Task: estimate the DFT (r2SCAN) result for Si-substituted Pca2₁ Hf0.5Zr0.5O2, 3.12% of cation sites (fully relaxed (zero stress), one Zr16Hf15SiO64 SQS realization, single ferroelectric domain, Voigt axes 1 ∥ long lattice vector and 3 ∥ P counted from fluorite) (remark: not checked against measurements).
Answer: piezoelectric tensor component e33 -1.14 C m⁻², piezoelectric tensor component e31 -1.83 C m⁻², piezoelectric tensor component e32 -1.60 C m⁻², piezoelectric tensor component e15 -0.24 C m⁻² and piezoelectric tensor component e24 0.73 C m⁻²

Task: estimate the LC-ωPBE-D3(BJ)/SMD//B3LYP-D4 result for Si cluster model SiH(OH)2-SiH3 undergoing Si-Si oxidation by aqueous peroxyacetic acid (3 extra explicit H2O, [etchant] = 1 M, multistep oxidation pathway) (remark: this method missed its lab check).
Answer: free energy of the pre-reaction complex with respect to the isolated reactants at 25 °C 19.0 kJ mol⁻¹, ΔG_IM relative to the sum of the isolated reactants (adduct intermediate, T = 25 °C) 83.1 kJ mol⁻¹, ΔG(TS2) vs. separated reactants (Si–O formation, Si–Si and O–O scission, H transfer, 25 °C) 85.2 kJ mol⁻¹ and product-complex free energy at 25 °C, referenced to the free reactants -534.0 kJ mol⁻¹

Task: estimate the RPBE//rev-vdW-DF2 result for CH2CHNH2(ads) → CH2CHNH(ads) + H(ads) on NiAl(110) with mixed Al/Ni termination (remark: not checked against measurements).
Answer: ΔE_rxn (species adsorbed separately) 0.06 eV

Q: What does harmonic transition-state theory on RPBE//rev-vdW-DF2 give for AlH(CH3)2Cl(a) → Al(CH3)2Cl(a) + H(a) on the Al-terminated (110) face of Al3Ta?
A: The log10 k_fwd (s⁻¹) at 200 °C is -0.1, the log10 k_fwd (s⁻¹) at 300 °C is 2.0, the log10 k_fwd (s⁻¹) at 400 °C is 3.5 and the log10 of the reverse rate constant in s⁻¹ at 300 °C, per site at unit coverages is 5.3.